Simulation summary

ordered Hf₀.₅Zr₀.₅Mo₂O₈ [C2], +1% isotropic strain within the (001) plane by SCAN -> calculated energy gap 3.2 eV
SrPbGe₂O₆ [Fm3̄m], uniaxially strained by -1.5% along [111] by hybrid DFT (HSE06) -> calculated energy gap 1.3 eV
K2AgMnBr6 [C2/m], spins alternating (010) planes by hybrid DFT (HSE06) -> calculated energy gap 0.6 eV
P2Se3S [Cm] by r²SCAN+D3(BJ) -> calculated energy gap 0.7 eV
HfNi₂Si₂ [I4/mmm] by hybrid DFT (HSE06) -> calculated energy gap 0.0 eV
C₂HgN₂Se₂ [P2₁/c], uniaxially strained by -1% along [010] by r²SCAN+D3(BJ) -> calculated energy gap 2.4 eV
Ni₂Cu₇Sn₃ [P3m1], 20 GPa by DFT (r2SCAN) -> calculated energy gap 0.0 eV
bcc Ar [Im-3m] by HSE06+D3 -> calculated energy gap 10.2 eV [experiment: Ar (solid, Fm-3m): band gap = 14.17 eV (exciton absorption spectrum)]
ordered La₂PtPdAs₁.₅P₀.₅ [Pmm2] by hybrid DFT (HSE06) -> calculated energy gap 0.0 eV
cubic double perovskite Sr₂AlTaO₆, uniaxial [110] strain of +2%, laterally clamped by DFT (LDA) -> calculated energy gap 3.4 eV
PbCd₃S₄ [Pm], +0.75% isotropic strain within the (001) plane by DFT-PBEsol -> calculated energy gap 0.9 eV
Cd2SeTe [R3m], on the lattice of Hg2SeTe by OFR2 -> calculated energy gap 0.4 eV